Computed values

With PBEsol on HSE06 geometries, we obtain for the model's 6 Ga atoms bonded to five O in the β-Ga2O3 in a stack of non-crystalline SiO2 on the (-201) plane of beta-phase Ga2O3 (remark: atoms' shifts narrowly missed their lab check; one small model of the interface) a mean initial-state Ga 2p binding-energy shift (relative to the mean line inside the β-Ga2O3) of -0.33 eV, a lowest initial-state Ga 2p binding-energy shift (relative to the mean line inside the β-Ga2O3) of -0.59 eV and a highest initial-state Ga 2p binding-energy shift (relative to the mean line inside the β-Ga2O3) of 0.05 eV.

With PBEsol on HSE06 geometries, we obtain for the model's 14 Ga atoms bonded to three N and one O in the GaN in a stack of SiO2 film on the GaN(1-100) substrate (remark: atoms' shifts narrowly missed their lab check; one small model of the interface) an average initial-state Ga 2p core-level shift relative to the mean binding energy inside the GaN of -0.18 eV, an initial-state Ga 2p XPS shift (minimum, referenced to the average peak position inside the GaN) of -0.41 eV and a maximum gallium 2p binding-energy shift neglecting final-state relaxation, relative to the GaN-interior mean of 0.00 eV.